Simulation summary

Compound; Space group; System; Functional; Remark; Density of states within about 0.2 eV of the Fermi level [states/eV per atom]
Pd2B; Pnnm; (010) surface, 7.6 Å film; HSEsol; doubtful; 0.223
RhSbO4; #109; (100) slab, film thickness 9.8 Å; DFT-PBEsol; -; 0.490